DFT results

Task: estimate the transition-state theory on optB88-vdW//r2SCAN+rVV10 result for MoO2Cl2 adsorbed on a full inhibitor layer of chlorotrimethylsilane (bound by SiMe3Cl + H* → SiC3H9* + HCl; 2.7 per nm²), less one molecule per cell, on a-Al2O3 with a surface OH coverage of 7.2 per nm² (10 Pa gas pressure, 1.11 nm² cell) (remark: not checked against measurements; one patch of a glass that a learned potential made; the slab has a lower form; with estimated vibrations).
Answer: log10 of the equilibrium fractional coverage by the intact molecule, ignoring reactions (400 °C) -5.1

Q: What does rev-vdW-DF2//r2SCAN+rVV10 give for the reaction [C8H17S]* + MoCl5 → Cl* + [C8H17S]MoCl4* at a full inhibitor layer of 1-octanethiol (bound by OctSH → C8H17S* + ½ H2; 5.9 per nm²) on clean Mo(110) (1.54 nm² surface unit cell) (remark: not checked against measurements; its electronic state is in doubt)?
A: The reaction energy (from the separated reactants to the adsorbed products) is -0.83 eV.